Calculated properties

- diffusion of the interstitial Cu along the Σ5 (210)[001] symmetric tilt grain boundary in rock-salt TiN: DFT-r2SCAN (remark: not checked against measurements) E_seg relative to the same defect in bulk TiN (negative = bound) -6.92 eV